Calculated properties

| crystal | space group | case | functional | result |
|---|---|---|---|---|
| monoclinic HfNiSi3 | P2/m, monoclinic | - | MACE-MPA-0 (machine-learned potential) | V/N 15 Å^3/atom |
| tetragonal InAl4PSb4 | I-4, tetragonal | P = 0.5 GPa | r²SCAN | calculated electronic band gap 1.5 eV |